DFT results

Task: estimate the DD-PBE0 on HSE06 geometries result for P on C's site next to Sc on Si's site in 4H-SiC in P63mc (4H polytype, charge +1, spin 1/2, on the quasi-cubic site of C and the quasi-cubic site of Si, about Cs symmetry, nucleus: Si with 4 C at 1.86 to 1.88 Å, 1.86 Å from the atom with the most spin, mean of 2 alike) (remark: the isotropic part lacks core polarization).
Answer: isotropic ²⁹Si hyperfine coupling a 25.6 MHz and axial ²⁹Si hyperfine coupling b (A∥ = a + 2b) 0.50 MHz

Q: What does HSE06 give for a S substitutional adjacent to a Te substitutional in diamond cubic Si (charge +1, spin 1/2, about Cs symmetry, nucleus: Si with 4 Si at 2.35 to 2.36 Å, 3.85 Å from the atom with the most spin, mean of 2 alike) (remark: probably depends on the cell's size; sensitive to the k-mesh; the isotropic part lacks core polarization)?
A: The isotropic ²⁹Si hyperfine coupling a is -19.3 MHz and the axial ²⁹Si hyperfine coupling b (A∥ = a + 2b) is -0.62 MHz.